Computed values

According to r2SCAN, trigonal Y2ScPd3 (P-3m1, trigonal) has an Y 4d contribution to N(EF) in states per eV per Y atom of 0.68, a Sc 3d contribution to N(EF) in states per eV per Sc atom of 0.73 and a Pd 4d contribution to N(EF) in states per eV per Pd atom of 0.18.

At the r2SCAN+rVV10 level, Sr4InSnN2 (Amm2) shows a Sr 4d contribution to N(EF) in states per eV per Sr atom of 0.12, an In 5s contribution to N(EF) in states per eV per In atom of 0.060, an In 5p contribution to N(EF) in states per eV per In atom of 0.42, a Sn 5s contribution to N(EF) in states per eV per Sn atom of 0.028, a Sn 5p contribution to N(EF) in states per eV per Sn atom of 0.69 and a N 2p contribution to N(EF) in states per eV per N atom of 0.21.

According to r2SCAN, YFeAl4 (P21/m) has an Y 4d contribution to N(EF) in states per eV per Y atom of 0.33, a Fe 3d contribution to N(EF) in states per eV per Fe atom of 0.73 and an Al 3p contribution to N(EF) in states per eV per Al atom of 0.16.

At the r2SCAN level, orthorhombic NiPt2B (Pnma, orthorhombic) shows a Ni 3d contribution to N(EF) in states per eV per Ni atom of 1.19, a Pt 5d contribution to N(EF) in states per eV per Pt atom of 0.40 and a B 2p contribution to N(EF) in states per eV per B atom of 0.15.

According to r2SCAN, orthorhombic TiRhCu (Pnma, orthorhombic) has a Ti 3d contribution to N(EF) in states per eV per Ti atom of 0.99, a Rh 4d contribution to N(EF) in states per eV per Rh atom of 0.25 and a Cu 3d contribution to N(EF) in states per eV per Cu atom of 0.15.

According to r2SCAN, tetragonal EuAcMg2 (P4/mmm, tetragonal) has a Eu 5d contribution to N(EF) in states per eV per Eu atom of 0.72, a Eu 4f contribution to N(EF) in states per eV per Eu atom of 0.22, an Ac 6d contribution to N(EF) in states per eV per Ac atom of 1.23 and an Ac 5f contribution to N(EF) in states per eV per Ac atom of 0.16.

According to r2SCAN, ScZrFe2Ge2C (Cm) has a Sc 3d contribution to N(EF) in states per eV per Sc atom of 0.47, a Zr 4d contribution to N(EF) in states per eV per Zr atom of 0.58, a Fe 3d contribution to N(EF) in states per eV per Fe atom of 0.42, a Ge 4s contribution to N(EF) in states per eV per Ge atom of 0.008, a Ge 4p contribution to N(EF) in states per eV per Ge atom of 0.12 and a C 2p contribution to N(EF) in states per eV per C atom of 0.12.

At the r2SCAN level, tetragonal BaZn2Si2 (I4/mmm, tetragonal) shows a Ba 5d contribution to N(EF) in states per eV per Ba atom of 0.15, a Zn 3d contribution to N(EF) in states per eV per Zn atom of 0.007 and a Si 3p contribution to N(EF) in states per eV per Si atom of 0.21.

At the r2SCAN level, orthorhombic V3Ag (Cmmm, orthorhombic) shows a V 3d contribution to N(EF) in states per eV per V atom of 1.02 and an Ag 4d contribution to N(EF) in states per eV per Ag atom of 0.094.

At the r2SCAN level, tetragonal PdZnAl (I4mm, tetragonal) shows a Pd 4d contribution to N(EF) in states per eV per Pd atom of 0.13, a Zn 3d contribution to N(EF) in states per eV per Zn atom of 0.009 and an Al 3p contribution to N(EF) in states per eV per Al atom of 0.31.

According to r2SCAN, LaAg2Sn2 (P4/nmm) has a La 5d contribution to N(EF) in states per eV per La atom of 0.70, a La 4f contribution to N(EF) in states per eV per La atom of 0.13, an Ag 4d contribution to N(EF) in states per eV per Ag atom of 0.085, a Sn 5s contribution to N(EF) in states per eV per Sn atom of 0.052 and a Sn 5p contribution to N(EF) in states per eV per Sn atom of 0.48.

According to r2SCAN, orthorhombic PdPt5Sb2 (Pbam, orthorhombic) has a Pd 4d contribution to N(EF) in states per eV per Pd atom of 0.40, a Pt 5d contribution to N(EF) in states per eV per Pt atom of 0.41, a Sb 5s contribution to N(EF) in states per eV per Sb atom of 0.061 and a Sb 5p contribution to N(EF) in states per eV per Sb atom of 0.38.

According to r2SCAN+rVV10, monoclinic Ba6RhAu (C2/m, monoclinic) has a Ba 5d contribution to N(EF) in states per eV per Ba atom of 0.71, a Rh 4d contribution to N(EF) in states per eV per Rh atom of 0.089 and an Au 5d contribution to N(EF) in states per eV per Au atom of 0.012.

According to r2SCAN, tetragonal Ca2RuIr3Si4 (P-4m2, tetragonal) has a Ca 3d contribution to N(EF) in states per eV per Ca atom of 0.28, a Ru 4d contribution to N(EF) in states per eV per Ru atom of 0.46, an Ir 5d contribution to N(EF) in states per eV per Ir atom of 0.39 and a Si 3p contribution to N(EF) in states per eV per Si atom of 0.33.

According to r2SCAN+rVV10, orthorhombic SnBiAsS (Pmm2, orthorhombic) has a Sn 5s contribution to N(EF) in states per eV per Sn atom of 0.018, a Sn 5p contribution to N(EF) in states per eV per Sn atom of 0.044, a Bi 6s contribution to N(EF) in states per eV per Bi atom of 0.004, a Bi 6p contribution to N(EF) in states per eV per Bi atom of 0.084, an As 4s contribution to N(EF) in states per eV per As atom of 0.008 and an As 4p contribution to N(EF) in states per eV per As atom of 0.048.

According to r2SCAN, hexagonal Ti3Ir2Ga3 (P-62m, hexagonal) has a Ti 3d contribution to N(EF) in states per eV per Ti atom of 0.46, an Ir 5d contribution to N(EF) in states per eV per Ir atom of 0.099, a Ga 4s contribution to N(EF) in states per eV per Ga atom of 0.013 and a Ga 4p contribution to N(EF) in states per eV per Ga atom of 0.14.